First-principles data

With MACE-MPA-0 (machine-learned potential), we obtain for the (001) surface of YScIr in Pnma (17.1 Å film) a surface energy of 0.98 J/m².

With SevenNet-0 (machine-learned potential), we obtain for the (110) surface plane of FeRhCoGa intermetallic in F4̄3m (film 6.2 angstroms in thickness) a surface energy of 1.79 J/m².